[DFT-PBEsol] Mn₂FeCoAs₈ (C2/m): enthalpy of mixing ΔH_mix from the P2/m end members MnFeAs₄ and MnCoAs₄ = 1.753 meV/atom, Poisson's ratio (Hill) = 0.207, aggregate compressional wave velocity VP = 6.056 km s⁻¹, transverse elastic wave velocity in the polycrystal = 3.681 km s⁻¹, Debye temperature (elastic) = 490.8 K
[DFT-HSE06] MoCrN (P4/nmm): elastic stiffness constant C33 = 613.9 GPa, elastic stiffness constant C44 = 82.02 GPa, Poisson's ratio (Hill) = 0.305, aggregate compressional wave velocity VP = 7.937 km s⁻¹, transverse elastic wave velocity in the polycrystal = 4.205 km s⁻¹, Debye temperature (elastic) = 642.5 K
[DFT-HSE06] LaPtSn₂Si (I4mm): N(E) within ~0.2 eV of EF = 0.210 states/eV per atom
[DFT (LDA)] LiCuGa₂S₄ (I4̄2m): V/N = 18 Å³/atom
[DFT-PBEsol] RbTaF₃ (Pm3̄m), biaxial ε∥ = -2.25%, (001) plane: V/N = 15 Å³/atom
[r2SCAN+rVV10] Cd2Zn3SSe4 (R3m), -4.5% biaxial strain in the (11-20) plane, other dimensions held: strain energy = 48.46 meV/atom, mean in-plane normal stress in the tension-positive convention = -7.745 GPa
[DFT-r2SCAN] Ag₂Au₂SnPbO₄ (C2), biaxial ε∥ = -1%, (001) plane: lowest zone-center optical phonon frequency (negative if imaginary) = 24.92 cm-1
[DFT (LDA)] ZrTiTa₄Mo₆ (C2/m), at p = 2.5 GPa: N(E) within ~0.4 eV of EF = 1.000 states/eV per atom
[vdW-DF3-opt1] AlB2N2P (I-4m2): V/N = 9 Å³/atom
[DFT-PBEsol] La2RuCuC (P4/mmm) (remark: without LO-TO splitting): highest phonon wavenumber at q = 0 (without LO–TO splitting) = 721 cm-1
[DFT-PBEsol] Hf2MnRh (P4/mmm): N(E) within ~0.2 eV of EF = 0.278 states/eV per atom, shear modulus (VRH average) = 80.39 GPa, Hill-averaged Young's modulus = 211.8 GPa, elastic stiffness constant C11 = 337.2 GPa, elastic stiffness constant C12 = 115.0 GPa, elastic stiffness constant C13 = 124.8 GPa
[DFT-PBEsol] In7P6Sb (R3m), +1.5% shear strain between [1-100] and [11-20]: lowest zone-center optical phonon frequency (negative if imaginary) = 24.12 cm-1
[CHGNet 0.3.0+D3(BJ) (machine-learned potential)] SrAl₄O₇ (C2/c), under biaxial strain of +2% in the (001) plane, other dimensions fixed: strain energy = 6.840 meV/atom, mean in-plane normal stress in the tension-positive convention = 3.964 GPa
[DFT-PBEsol] Ba₂Bi₂O₅ (P4/mmm): V/N = 18 Å³/atom
[DFT-PBEsol] MgNiP (P6̄m2): lowest zone-center optical phonon frequency (negative if imaginary) = 204.3 cm-1
[BLYP] La₃Zn₂Ga (P4/mmm), biaxial ε∥ = +1.5%, (100) plane: theoretical band gap = 0.0 eV
[DFT-r2SCAN] Si4GeSn3 (Cmm2), +3% biaxial strain in the (001) plane: V/N = 26 Å³/atom
[WC] Ru₄PtAl₅ (P4/mmm) (remark: doubtful: it includes the strain energy of another functional's geometry): ΔEf = -0.7 eV per atom
[DFT-r2SCAN] NaAgCdSiTe₄ (I4̄), in the unit cell of NaAgZnSiTe₄: theoretical band gap = 1.8 eV
[DFT-r2SCAN] HfTaGaC (P-3m1), -0.5% biaxial strain in the (11-20) plane: lowest zone-center optical phonon frequency (negative if imaginary) = 59.81 cm-1
[N12] W₂NbCN₂ (Imm2): N(E) within ~0.4 eV of EF = 0.361 states/eV per atom
[DFT-PBEsol] Zn₂SeTe (R3m), under biaxial strain of +3% in the (0001) plane, other dimensions fixed (remark: without LO-TO splitting): highest phonon wavenumber at q = 0 (without LO–TO splitting) = 201 cm-1
[DFT-PBEsol] RbNa2AgO2 (Pnnm), on the lattice of RbNa2AuO2: lowest zone-center optical phonon frequency (negative if imaginary) = 42.25 cm-1
[DFT-r2SCAN] Sn₄STe₃ (R3̄m) (remark: without LO-TO splitting): highest phonon wavenumber at q = 0 (without LO–TO splitting) = 181 cm-1